Computed values

When the elementary step COOH* + * → CO* + OH* on Rh(100) is calculated with RPBE//rev-vdW-DF2 (remark: the saddle is mainly another motion than the bond's breaking), the Ea from the adsorbed reactant is 0.43 eV.
We ran RPBE//rev-vdW-DF2 on PH2_ads → PH_ads + H_ads on aluminum-terminated Ni2Al3(10-11) and found that its Ea from the adsorbed reactant is 0.89 eV.
We ran rev-vdW-DF2 on the reaction Ru(acac)2(CO)2* → Ru(CH3C(O)CHC(CH2)O)(acac)(CO)2* + H* on Ru(0001) precovered with 13.2 Al per nm² (1.59 nm² cell, acac: acetylacetonate) (remark: this method missed its lab check on clean surfaces' barriers; the surface itself rearranges; the search may have missed a lower arrangement of the layer) and found that its Ea from the adsorbed reactant is 1.46 eV.
We ran optB88-vdW//rev-vdW-DF2 on dissociation of adsorbed SiCl3OC(CH3)(CHC(CH3)(O)) into adsorbed acetylacetonate (acac) and adsorbed SiCl3 on the Co/Si-terminated (110) surface of CoSi2 (acac: acetylacetonate) (remark: the same calculation in rev-vdW-DF2 missed its lab check; a lower, chelated state may have been missed; only an estimate, as no saddle converged) and found that its Ea from the adsorbed reactant is 0.56 eV.
We ran r2SCAN+rVV10//rev-vdW-DF2 on the reaction CH3CH(CH3)OH* → CH3CH(CH3)O* + H* on Mo(110) precovered with 2.9 (CH3)3CN per nm² (1.75 nm² cell) (remark: the same calculation in rev-vdW-DF2 missed its lab check on clean surfaces' barriers) and found that its Ea from the adsorbed reactant is 0.16 eV.
We ran optB88-vdW//rev-vdW-DF2 on the reaction Ni(CH2CHCH2)(Cp)* → Ni(cyclo[CCHCHCHCH])(CH2CHCH2)* + H* on Al/Ni-terminated NiAl(110) precovered with 4.3 C2H5 per nm² (0.94 nm² cell) (remark: the same calculation in rev-vdW-DF2 missed its lab check on clean surfaces' barriers; the layer rearranges into a higher form than its reference, and a lower one may exist) and found that its Ea from the adsorbed reactant is 1.31 eV, its transition-state energy relative to the gas-phase reactant is 0.87 eV and its change in transition-state energy from the clean surface, with both energies relative to the gas is 0.67 eV.
We ran r2SCAN+rVV10//rev-vdW-DF2 on the reaction Hf(CpH)(NH2)Cl* → Hf(CpH)Cl* + NH2* on Hf/N-terminated HfN(100) (remark: the same calculation in rev-vdW-DF2 missed its lab check) and found that its Ea from the adsorbed reactant is 1.20 eV.
When CH3N(ads) → CH2N(ads) + H(ads) on Al/Cu-terminated θ-CuAl2(101) is calculated with RPBE//rev-vdW-DF2, the Ea from the adsorbed reactant is 1.48 eV.
We ran optB88-vdW//rev-vdW-DF2 on Ti–CH3CH(CH3)O bond scission in surface-bound Ti(CH3CH(CH3)O)4, yielding Ti(CH3CH(CH3)O)3* and CH3CH(CH3)O*, on the Si-terminated (111) facet of C54-phase TiSi2 with 13.2 coadsorbed H atoms per nm² (1.82 nm² of surface per periodic cell) (remark: the same calculation in rev-vdW-DF2 missed its lab check on clean surfaces' barriers; the surface itself rearranges; the layer has a lower arrangement that the search missed; the saddle has no imaginary mode on a rigid slab; the search may have missed a lower arrangement of the layer; may include a further rebuilding of the surface) and found that its Ea from the adsorbed reactant is 1.35 eV.
We ran r2SCAN+rVV10//rev-vdW-DF2 on Ir(Me-amd)(CO)2* → Ir(CH3NC(CH3)NCH2)(CO)2* + H* on Ir(111) with 7.4 Si nm⁻² preadsorbed (1.61 nm² cell, Me-amd: N,N'-dimethylacetamidinate) (remark: the same calculation in rev-vdW-DF2 missed its lab check on clean surfaces' barriers; the surface itself rearranges) and found that its Ea from the adsorbed reactant is 1.16 eV and its transition-state energy relative to the gas-phase reactant is -2.51 eV.
When the reaction SiH3Cl* → SiH3* + Cl* on Si-terminated NbSi2(10-12) precovered with 16.3 F per nm² (1.53 nm² cell) is calculated with r2SCAN+rVV10//rev-vdW-DF2 (remark: the same calculation in rev-vdW-DF2 missed its lab check on clean surfaces' barriers; the surface itself rearranges; an adsorbed state may be short-lived; it may split as it lands; the layer has a lower arrangement that the search missed; the barrier may be too high, as the path starts above the reactants' lowest state; the saddle has no imaginary mode on a rigid slab; the layer rearranges into a higher form than its reference, and a lower one may exist; may include a further rebuilding of the surface), the Ea from the adsorbed reactant is 3.47 eV.
We ran r2SCAN+rVV10//rev-vdW-DF2 on the surface reaction AlH2I* → AlH2* + I* over η2-CuAl(001) (Al/Cu termination, b < c < a setting) (remark: the same calculation in rev-vdW-DF2 missed its lab check) and found that its Ea from the adsorbed reactant is 0.19 eV and its transition-state energy relative to the gas-phase reactant is -2.27 eV.
When the elementary step Ru(CO)4* ⟶ Ru(CO)3* + CO* on RuAl(100) (Al termination) precovered with 5.6 CH3/nm² (1.07 nm² of surface per periodic cell) is calculated with r2SCAN+rVV10//rev-vdW-DF2 (remark: the same calculation in rev-vdW-DF2 missed its lab check on clean surfaces' barriers; the layer rearranges into a higher form than its reference, and a lower one may exist), the Ea from the adsorbed reactant is 0.10 eV, the transition-state energy relative to the gas-phase reactant is -2.04 eV and the change in transition-state energy from the clean surface, with both energies relative to the gas is 1.11 eV.
When the elementary step *SiHCH2CHCH2 → *SiCH2CHCH2 + *H on the Ni/Si-terminated (010) facet of NiSi in the cell setting with b < a < c is calculated with rev-vdW-DF2 (remark: this method missed its lab check), the Ea from the adsorbed reactant is 0.57 eV.
We ran optB88-vdW//rev-vdW-DF2 on the reaction Zr(C2H5)F3* → Zr(C2H4)F3* + H* on Al-terminated D023-ZrAl3(110) (remark: the same calculation in rev-vdW-DF2 missed its lab check; the barrier may be too low, as DFT didn't follow the whole path) and found that its Ea from the adsorbed reactant is 0.57 eV.
We ran rev-vdW-DF2 on the decomposition of MoO2Br2* to MoOBr2* + O* over silicon-terminated Mo3Si(110) with preadsorbed molybdenum (17.7 atoms/nm²) (1.35 nm² of surface per periodic cell) (remark: this method missed its lab check on clean surfaces' barriers; it may split as it lands; the barrier may be too high, as the path starts above the reactants' lowest state) and found that its Ea from the adsorbed reactant is 0.43 eV.